Simulation summary

The (210) surface of orthorhombic MgSiN2 (Pna21) was studied in DFT (r2SCAN), where its surface energy equals 2.2 J/m².
Within r2SCAN+rVV10, a (1 0 3)-oriented surface of KCuZnTe2 (I-4m2, #119) (remark: may be polar) is found to have a surface energy of 0.3 J/m².
Within DFT (r2SCAN), a (1 0 0)-oriented surface of CoTi7(CO3)16 (P-1, #2) is found to have a surface energy of 0.5 J/m².
A (10-13)-oriented surface of Nb2Mn3Al (P6_3/mmc, #194) was studied in DFT (r2SCAN), where its surface energy equals 2.3 J/m².
A (0 1 0)-oriented surface of TiV2O6 (Cm, #8) was studied in r2SCAN+U, where its surface energy equals 0.8 J/m².
A (10-14)-oriented surface of Sm2InTe (R-3m, #166) was studied in r2SCAN+rVV10, where its surface energy equals 0.8 J/m².
Within DFT (r2SCAN), a (2 1 1)-oriented surface of lithium aluminum disulfide (I-42d, #122) is found to have a surface energy of 0.8 J/m².
Within DFT (r2SCAN), a (0 1 0)-oriented surface of Cu3In (Pmmn, #59) is found to have a surface energy of 1.2 J/m².